At the r2SCAN level, BaTiO3 (space group P4mm) (tetragonal perovskite structure, in tension along [110], other stresses relaxed) (remark: in r2SCAN the structure is unstable, or nearly so, even before it's strained) shows a strain energy (at 15% tensile strain) of 200.0 meV/atom, a strain energy (at 17.5% tensile strain) of 262.8 meV/atom, a strain energy (at 20% tensile strain) of 331.7 meV/atom, a strain energy (at 22.5% tensile strain) of 405.8 meV/atom, a strain energy (at 25% tensile strain) of 484.6 meV/atom and a strain energy (at 27.5% tensile strain) of 567.5 meV/atom.

At the rev-vdW-DF2 level, CH3NCH2 on Al/Ir-terminated IrAl(110) shows a shortest bond from adsorbate C to surface Ir of 2.14 Å, a shortest bond from adsorbate N to surface Al of 1.94 Å, a shortest bond from adsorbate N to surface Ir of 2.19 Å, a longest C-H bond length within the adsorbate of 1.11 Å and a C-N bond length within the adsorbate of 1.47 Å.

At the HSE06 level, Cr on Si's site in 4H-SiC (space group P63mc) (on the quasi-cubic site of Si, net spin 2 μB at charge 0 and 3 μB at charge -1) shows a mass-weighted displacement ΔQ between the charge states (0/-1) of 0.74 amu^½ Å and a largest displacement of an atom between the charge states (0/-1) of 0.10 Å.

At the r²SCAN with semicore states level, an O atom (bonded to 1 In, 2 Ga and 1 Zn at 1.87 to 2.26 Å) in InGaZnO4 in the amorphous state (melt-quench model no. 5, without defects) (remark: such values missed their lab check; a learned potential made the glass; the sign means little, as η is near 1) shows a quadrupole coupling C_Q of ¹⁷O of 2.06 MHz.

According to PBEsol, a single Mo adatom on one layer of pseudomorphic Ir on Rh(111) (remark: the same calculation in r2SCAN+rVV10 missed its lab check on metal adatoms; the added element's arrangement is assumed) has an adsorption energy from the free atom (negative if bound) of -5.894 eV.

At the optB88-vdW//rev-vdW-DF2 level, amidine formation on Ir(111) via Me-amd(ad) + CH3CH2OH(ad) → HMe-amd(ad) + CH3CH2O(ad) (HMe-amd: N,N'-dimethylacetamidine, Me-amd: N,N'-dimethylacetamidinate) (remark: not checked against measurements) shows a reaction energy (each species adsorbed separately) of 0.32 eV.

At the transition-state theory on HSE06-D3(BJ)//r²SCAN+rVV10 level, PH3 adsorbed on Ge(100)-(2×1), with one H on each dimer atom (1.28 nm² cell, gas at 10 Pa) (remark: not checked against measurements) shows a log10 of the equilibrium fractional coverage by the intact molecule, ignoring reactions (250 °C) of -7.5.

At the ωB97M-V//PBE0-D3(BJ) level, the gas-phase reaction Se(NMe2)2 + H2O → Se(NMe2)(OH) + HNMe2 (remark: not checked against measurements) shows a reaction enthalpy at 298 K of 24.6 kJ/mol, a Gibbs energy of reaction at 298 K and 1 bar of 14 kJ/mol, a Gibbs energy of reaction at 500 K and 1 bar of 6 kJ/mol and a Gibbs energy of reaction at 700 K and 1 bar of -1 kJ/mol.

At the transition-state theory on r²SCAN+rVV10 level, MoF6 adsorbed on a full inhibitor layer of butylphosphonic acid (bound by BuPO3H2 → PC4H10O3* + ½ H2; 5.6 per nm²), less one molecule per cell, on bare TiN(100) surface (1.78 nm² slab cell, gas phase at 10 Pa) (remark: not checked against measurements; it binds more strongly between the inhibitors; the adsorbed precursor is ionized, so this holds only at about one per cell; with estimated vibrations) shows a log10 of the equilibrium fractional coverage by the intact molecule, ignoring reactions (400 °C) of -0.2.

According to r²SCAN ΔSCF on r²SCAN+rVV10 geometries, a C atom (in CH2; bonded to 2 H, and to O and Si of the surface) of reacted CH2 (turned into CH3O (with OH from the slab, on Si)) on α-quartz SiO2(0001) with 9.7 geminal silanols per nm² (coverage 0.70 per nm²) (remark: not checked against measurements; other products may be lower) has a core-level C 1s binding-energy shift (relative to C bonded to 4 H in gaseous CH4) of 0.83 eV, an initial-state part of the C 1s shift (relative to C bonded to 4 H in gaseous CH4) of 2.40 eV and a final-state (screening) part of the C 1s shift (relative to C bonded to 4 H in gaseous CH4) of -1.57 eV.

At the r²SCAN + Boltzmann transport with a constant relaxation time level, tetragonal H5La2 (space group No. 141) (crystal structure from r2SCAN) (remark: this method missed its lab check on Hall coefficients for a constant mean free path; the mean Hall coefficient's sign depends on the scattering that is assumed) shows an ordinary weak-field Hall coefficient at 295 K (negative if electron-like) (field along a) of -0.696 ×10⁻¹⁰ m³/C, an ordinary weak-field Hall coefficient at 295 K (negative if electron-like) (field along c) of 17.2 ×10⁻¹⁰ m³/C and an ordinary weak-field Hall coefficient at 295 K (negative if electron-like) (averaged over directions) of 5.28 ×10⁻¹⁰ m³/C.

At the HSE06 level, oxygen interstitial (O_i) in a-In-Ga-Zn-O with In:Ga:Zn = 5:1:6 (where, in charge state 0, a peroxide bond joins an O lying 2.04 Å from Zn and 2.22 Å from In to an O lying 2.36, 2.44 and 2.47 Å from three In atoms) (remark: a learned potential made the glass; not checked against measurements, and a related check on crystals missed; a single hole may be bound too weakly; one site in one model; includes a lasting rearrangement of the glass) shows a transition level below conduction band (0/-1) of 0.28 eV, a transition level below conduction band (-1/-2) of 1.26 eV, a transition level above valence band (0/-1) of 1.94 eV and a transition level above valence band (-1/-2) of 0.97 eV.